With HSEsol, we obtain for orthorhombic TiGe (Immm) a cell volume per atom of 17.1 Å³/atom.

With r²SCAN+D3(BJ)-ATM, we obtain for orthorhombic NaLi2Se2S7 (Imm2) a cell volume per atom of 21.1 Å³/atom.